DFT results

formula & symmetry & functional & theoretical band gap [eV] \\
\hline
TiPt$_2$Si$_6$ & No. 164 & HSE12s & 0.0 \\
Cd$_4$SnSiO$_8$ & No. 10 & r2SCAN meta-GGA & 1.2 \\